crystal & space group & theory & result \\
\hline
Pa$_{3}$Pd$_{2}$Si$_{4}$ & C2/m, No. 12 & r²SCAN & ε′(633 nm) 1.9; imaginary permittivity ε″ at 633 nm 22 \\
Sr$_{2}$Pd$_{2}$Sb & C2/c, No. 15 & r2SCAN+rVV10 & reflectance at a wavelength of 450 nm 43 %; reflectance at a wavelength of 550 nm 43 %; reflectance at a wavelength of 633 nm 45 %; reflectance at a wavelength of 650 nm 46 % \\
TlHg2UI6 & R-3, rhombohedral & r2SCAN+U & VB1–VB2 splitting in the spin channel of the VBM 0.00 eV \\
SrCoSi & P4/nmm, No. 129 & r2SCAN+rVV10 & Sr-site V$_{zz}$ -4.12 ×10²¹ V/m²; electric field gradient asymmetry η at the strontium nucleus 0.00; unsigned quadrupole coupling constant (QCC) of Sr 30.4 MHz; highest Sr NQR frequency 5.07 MHz; Co-site V$_{zz}$ -2.84 ×10²¹ V/m²; electric field gradient asymmetry η at the cobalt nucleus 0.00 \\
Mg$_{4}$Zn$_{3}$ & P6/mmm, No. 191 & r²SCAN & average Bader charge of Zn -1.03 e \\
CaFeRuSi$_{2}$ & I$\bar{4}$m2, No. 119 & r²SCAN & theoretical energy gap 0.00 eV \\
Rb2AuBr2Cl2 & P-1 & r2SCAN+rVV10 & VB1–VB2 splitting in the spin channel of the VBM 1.21 eV \\
LaAg$_{9}$Zn$_{3}$ & C2/m, No. 12 & r²SCAN & average volume per atom 18.1 A^3/atom \\